Calculated properties

At the rev-vdW-DF2 level, adsorbed CHCHC on Ru(0001) with preadsorbed O at 9.8 atoms/nm² (1.02 nm² surface supercell) shows a net Bader charge of the adsorbate of -0.56 e, a Δφ on adsorption of -0.60 eV and a maximum harmonic vibrational wavenumber of the adsorbate of 3022 cm^-1.
According to rev-vdW-DF2, H2O2 adsorbed on Rh(111) precovered with 1.3 hfac per nm² (1.57 nm² cell, hfac: hexafluoroacetylacetonate) (remark: an adsorbed state may be short-lived) has a net Bader charge of the adsorbate of 0.07 e, a Δφ on adsorption of -0.25 eV and a maximum harmonic vibrational wavenumber of the adsorbate of 3585 cm^-1.
According to r²SCAN+rVV10, W(CO)6 adsorbed on Si(111), with one Cl on each top Si atom (coverage 0.87 per nm², intact) has a net Bader charge of the adsorbate of -0.01 e and a ΔE_vac on adsorption of 0.01 eV.
According to rev-vdW-DF2, AlI3 adsorbed on Al/Sc-terminated Al3Sc(111) precovered with 2.5 (MeCp) per nm² (2.03 nm² surface supercell) (remark: the surface itself rearranges; it may split as it lands; may include a further rebuilding of the surface) has a net Bader charge of the adsorbate of -1.13 e, a Δφ on adsorption of 0.32 eV and a maximum harmonic vibrational wavenumber of the adsorbate of 312 cm^-1.